Within transition-state theory on r2SCAN+rVV10, the reaction O-Si(OEt)3* + NH2 → O-Si(OEt)2(OCHMe)* + NH3 (hydrogen abstraction by a radical; following O-H* + Si(OEt)4 → O-Si(OEt)3* + EtOH; the grafted Si is bonded to one O of the surface) on α-cristobalite SiO₂(101) slab with 4.9 single Si–OH groups per square nanometer of surface (1.63 nm² cell) (remark: not checked against measurements; depends by tenths of an eV on whether the radical is hydrogen-bonded; depends on whether the radical takes a hydrogen bond) is found to have a log10 of the rate of crossing the barrier in s⁻¹ (from the gas at 1 Torr, per free site, 100 °C) of 3.1, a log10 of the rate of crossing the barrier in s⁻¹ (from the gas at 1 Torr, per free site, 200 °C) of 3.1, a log10 of the rate of crossing the barrier in s⁻¹ (from the gas at 1 Torr, per free site, 300 °C) of 3.1, a log10 of the rate of crossing the barrier in s⁻¹ (from the gas at 1 Torr, per free site, 400 °C) of 3.2 and a log10 of the rate constant of crossing the barrier in s⁻¹ (from the adsorbed state, 100 °C) of 9.6.